AlCdInSe4, 2D sheet / TPSS (remark: doubtful: it includes the strain energy of another functional's geometry) / ΔE_f: -0.64 eV/atom
Co6TaW (space group P4/mmm), -3.6% uniaxial deformation along [110] / PBE / N(E) within ~0.2 eV of E_F: 0.901 states/eV per atom / spin polarization around the Fermi energy: 7.28 % / maximum local spin moment: 0.234 μ_B / longitudinal stress in uniaxial tension (+) or compression (−): -16.27 GPa
CsO6Te2 (space group R-3m), ε_biax = +1% in the (11-20) plane / PBEsol / ε_⊥ (normal to the (11-20) plane): -0.553 %
BrCrS, 2D sheet, uniaxial strain ε_yy = -1.2%, y in-plane and ⊥ shortest lattice vector / PBEsol+U / magnetization M: 1.00 μB/atom
SiSn (space group R-3m) / PBEsol (remark: doubtful) / mean Fermi speed: 4.822 10⁵ m/s
AsB6N5 (space group P-62m) / GFN1-xTB (tight binding) / theoretical E_gap: 0.67 eV
Al3As4In (space group P-43m), +0.5% uniaxial deformation along [110] / PBE (remark: doubtful) / static dielectric constant: 13.2
Ga2SeS, sheet, +0.5% biaxial strain in its plane / PBE (remark: doubtful) / ionization potential (IP): 6.11 eV